Task: estimate the r²SCAN result for Ga5PtTi6 (space group Immm).
Answer: states at the Fermi level 0.61 per eV per atom

Task: estimate the r2SCAN shifted to the HSE06 gap result for AsCaCu (space group P6_3/mmc).
Answer: refractive index at 589 nm (across c) 4.70 and refractive index at 589 nm (along c) 4.59

Task: estimate the r²SCAN result for LiCaCd2F8 (space group Pmmm).
Answer: calculated band gap 0.00 eV

Task: estimate the r²SCAN result for Au4Pt (space group I4/m).
Answer: unscreened plasma energy of free electrons 7.36 eV, least unscreened plasma energy over polarisations 7.27 eV, lowest plasmon 23.73 eV, plasmonic quality −ε1/ε2 at 633 nm 0.33, sunlight absorbed by an opaque piece 32 % and daylight through a 10 nm film 30 %

Task: estimate the r²SCAN result for YCm4N5 (space group I4/m).
Answer: states at the Fermi level per eV per atom of its element (Y 4d) 0.052, states at the Fermi level per eV per atom of its element (Cm 6d) 0.054, states at the Fermi level per eV per atom of its element (Cm 5f) 0.036 and states at the Fermi level per eV per atom of its element (N 2p) 0.071

Task: estimate the r²SCAN result for SiSnTe2Zr2 (space group P-4m2) (remark: metallic, and in good metals electrons carry most of the heat).
Answer: bulk over shear modulus 1.57, longitudinal sound speed 4.86 km/s, transverse sound speed 2.85 km/s, mean sound speed 3.16 km/s, Debye temperature 332 K and minimum lattice thermal conductivity 0.73 W/(m K)

Q: What does r2SCAN+U give for BiF5Mn (space group C2/c)?
A: The net moment is 0.00 μB per atom.

Task: estimate the r²SCAN result for Cu2SbTe (space group P-6m2).
Answer: elastic constant (C11) 126 GPa, elastic constant (C12) 72.2 GPa, elastic constant (C13) 63.7 GPa, elastic constant (C33) 115 GPa and elastic constant (C44) 23.3 GPa

Q: What does r²SCAN give for Y8P3OS4 (space group R-3m)?
A: The states at the Fermi level is 0.33 per eV per atom.

Task: estimate the HSE result for CaMn2Cm2Ti2O12 (space group P1).
Answer: calculated band gap with spin-orbit coupling 2.55 eV

Q: What does HSE give for Mn3S2Sn2 (space group R-3m)?
A: The calculated band gap is 0.00 eV.

Q: What does r2SCAN+rVV10 give for RbTlTcBr6 (space group C2/c)?
A: The field gradient Vzz (Rb) is -2.09 ×10²¹ V/m², the field gradient's asymmetry (Rb) is 0.70, the quadrupole coupling size (Rb) is 6.76 MHz, the highest NQR line (Rb) is 3.64 MHz, the field gradient Vzz (Tl) is 8.94 ×10²¹ V/m² and the field gradient's asymmetry (Tl) is 0.20.

Q: What does r²SCAN give for AgSc2Y6 (space group P4_2/mnm)?
A: The nearest neighbours (Y–Ag) is 3.16 Å and the nearest neighbours (Y–Sc) is 3.27 Å.

Q: What does r²SCAN give for the 193Ir Mössbauer effect in GaGeIr4Zn2 (space group P4/mmm)?
A: The isomer shift against Ir metal (Ir) is -1.31 mm/s.

Task: estimate the r²SCAN result for Zr4Bi3 (space group I-43d).
Answer: bulk modulus 98 GPa

Q: What does r²SCAN give for Li3OsO4 (space group P2/c)?
A: The nearest neighbours (Os–O) is 1.90 Å and the nearest neighbours (Li–O) is 2.03 Å.

Task: estimate the r²SCAN result for AuY2 (space group Cmc2_1).
Answer: nearest neighbours (Y–Au) 2.94 Å

Q: What does r²SCAN give for Al4NiSc (space group Cmcm)?
A: The resistivity times mean free path along worst axis is 39.7 ×10⁻¹⁶ Ω m².

Q: What does r²SCAN give for BaCu6Ge2 (space group P4/mmm)?
A: The mean Bader basin volume (Ba) is 27.0 Å³, the mean Bader basin volume (Cu) is 13.3 Å³ and the mean Bader basin volume (Ge) is 23.4 Å³.

Task: estimate the r2SCAN+rVV10 result for C14H19NO4 (space group P-1).
Answer: calculated band gap 3.72 eV

Q: What does r²SCAN give for NiPd5Pt6 (space group Immm)?
A: The electrons per atom (filled shells, Ni 3d) is 8.6, the band centre from the Fermi level (filled shells, Ni 3d) is -2.15 eV, the electrons per atom (filled shells, Pd 4d) is 9.2, the band centre from the Fermi level (filled shells, Pd 4d) is -2.86 eV, the electrons per atom (filled shells, Pt 5d) is 9.0 and the band centre from the Fermi level (filled shells, Pt 5d) is -3.21 eV.

Task: estimate the HSE result for Br8Cs2Hg2Ni (space group P-1).
Answer: calculated least direct gap 2.71 eV and calculated band gap with spin-orbit coupling 2.69 eV

Q: What does r2SCAN shifted to the HSE06 gap give for C2CeO6 (space group I-42d)?
A: The calculated onset above band gap is 0.05 eV, the onset of direct absorption at 10 per μm is 2.68 eV, the direct absorption at 589 nm is 0.00 per μm and the efficiency of an ideal solar cell 0.5 μm thick by direct absorption is 10.6 %.

Task: estimate the r2SCAN+U result for F2FeNaO6P2 (space group P2_1/c).
Answer: distance to the next valence band of its spin 0.00 eV